Calculated properties

reaction H2O2* → 2 OH* on Rh(111) precovered with 1.3 hfac per nm², 1.57 nm² cell, hfac: hexafluoroacetylacetonate by harmonic transition-state theory on r2SCAN+rVV10//rev-vdW-DF2 (remark: the same calculation in rev-vdW-DF2 missed its lab check on clean surfaces' barriers; any barrier to entering the layer is left out; the saddle is mainly another motion than the bond's breaking; the slab's lower magnetic state isn't used) => log10 of the unblocked reaction probability per gas-surface encounter at 300 °C (no blocking by the layer) 0.0
gas-phase protonolysis TS for PtF6 + HCl → PtClF5 + HF, triplet path, step 1 of 2 by ωB97X-D3(BJ) => imaginary frequency magnitude 203 cm-1, net charge of the first reactant fragment from Hirshfeld population analysis -0.13 e, summed atomic spin populations Σρ_spin of the reactant 1 fragment 1.82
AlAs, vanadium on the aluminum site, net spin 2 μB at charge 0 and 3 μB at charge -1 by HSE06 hybrid DFT (remark: such energies were too low in their lab check) => Eem for electron capture at q = 0 (vertical, if radiative) 0.24 eV, Franck-Condon photoionization energy for electron release from charge -1 0.65 eV, vertical emission energy for radiative capture of a hole by the defect in charge state -1 1.44 eV, vertical optical transition energy for hole ionization at q = 0 1.85 eV
β-ZrF4(-111), reaction Zr* + 4 F* + 4 HCOOH(g) → Zr vacancy + Zr(HCOO)4(g) + 4 HF(g) at a top Zr atom (originally bonded to 6 F), 1.80 nm² cell by ωB97M-V//r2SCAN+rVV10 (remark: r2SCAN+rVV10 missed its lab check on which materials etch) => overall reaction energy per atom removed 3.43 eV
(100) facet of LiF, ligand transfer F* + SiBr4 → Br* + SiFBr3, which hands Br to a top Li atom (originally bonded to 5 F), 1.18 nm² cell by transition-state theory on HSE06-D3(BJ)//r2SCAN+rVV10 (remark: r2SCAN+rVV10 missed its lab check on barriers; the saddle may be that of another motion) => log10 of the reaction rate per free site (s⁻¹) from the gas at 1 Torr and 150 °C -1.3, log10 of the reaction rate per free site (s⁻¹) from the gas at 1 Torr and 250 °C -0.9, log10 of the reaction rate per free site (s⁻¹) from the gas at 1 Torr and 350 °C -0.7, log10 of the first-order rate constant in s⁻¹ for reaction of the adsorbed reactant at 150 °C 1.9, log10 of the first-order rate constant in s⁻¹ for reaction of the adsorbed reactant at 250 °C 3.9, log10 of the first-order rate constant in s⁻¹ for reaction of the adsorbed reactant at 350 °C 5.2
H-terminated Ge(111) (one H per surface Ge atom), etch step (*Ge)Ge(OH)3 + HF(g) → *GeH + GeF(OH)3(g) (HF breaking the last Ge-Ge back bond), 1.25 nm² cell by HSE06-D3(BJ)//r2SCAN+rVV10 (remark: r2SCAN+rVV10 missed its lab check on barriers) => intrinsic activation barrier (referenced to the adsorbed reactants) 2.15 eV, energy of the transition state with respect to the infinitely separated reactants 1.58 eV, reverse barrier height measured from the adsorbed product state 1.59 eV
2H-MoS2:W (P63/mmc, [W] = 7.7×10²⁰ cm⁻³, 4.17% of Mo sites), bulk layered crystal, periodic array of neutral dopants, at the undoped r2SCAN+rVV10 lattice, no spin-orbit coupling by TASK on r2SCAN+rVV10 geometries (remark: not checked against measurements) => conduction electron group velocity as a fraction of the undoped band's at the filling level for one electron per dopant atom, corrected for folding by the dopant superlattice 1.02, Bloch spectral weight of the unfolded CB where EF would lie if each dopant donated one electron 92 %, W character of the conduction band at the Fermi level corresponding to one electron per dopant 3.2 %, projected weight of the undoped conduction band on the atom to be replaced, at the level one electron per dopant would reach 2.9 %
AlI3 adsorbed on Al/Rh-terminated RhAl(110) precovered with 15.8 Al per nm², 1.01 nm² cell by r2SCAN+rVV10//rev-vdW-DF2 (remark: the same calculation in rev-vdW-DF2 missed its lab check on clean surfaces; the surface itself rearranges) => energy of adsorption (negative = exothermic) -2.02 eV
amorphous In-Zn mixed oxide with a molar In-to-Zn ratio of 5:1, O atom (bonded to 3 In; 3.09 Å from the defect) at interstitial H (charge -1; as a hydroxyl; nearest metals Zn at 2.2 Å, In at 2.3 Å, In at 2.6 Å, In at 2.8 Å and In at 3.4 Å) by r2SCAN meta-GGA (remark: such values missed their lab check; a learned potential made the glass; it may ionize in a larger cell; metals trap two of the electrons, and in HSE06 such forms are almost never as stable as charge +1) => ¹⁷O quadrupole coupling constant (C_Q) 5.82 MHz, electric-field-gradient (EFG) asymmetry η 0.44
first transition state in the aqueous cleavage of the Hf-O bond of Hf(OH)3-OZr(OH)3 (a cluster model of doped or mixed HfO2) by H2O2 (keeping its O-O bond), 3 further explicit waters, etchant at 1 mol/L, a path on which the metal first binds the new group; at this point: Hf-O forms by ωB97M-V/SMD//B3LYP-D4 => Hf–O(leaving group) Wiberg bond index 0.52, WBI of the forming Hf–O bond 0.09
CH3O on Cp-precovered Ir(211) (1.6 Cp/nm²), 1.82 nm² cell by RPBE//rev-vdW-DF2 (remark: the same calculation in rev-vdW-DF2 missed its lab check on clean surfaces; the clean surface's cell may differ in width) => change in adsorption energy relative to the clean surface (positive = weaker binding) 0.17 eV
monoclinic HfO2(001) after amination, bearing bridging NH2 at 3.8 nm⁻² and bridging OH at 3.8 nm⁻², band of the bend of OH bonded to two Hf (the highest in wavenumber of 3 such; one mode per cell) at the reacting site after the step N-H* + HfCl4 → N-HfCl3* + HCl, 1.1 nm² cell by rev-vdW-DF2 (remark: not checked against measurements; the product may have lower forms) => out-of-plane IR intensity per cell 0.2 km/mol